First-principles data

Li4Ba2TlBi3 (P-4m2) / HSE06 / calculated E_gap 0.00 eV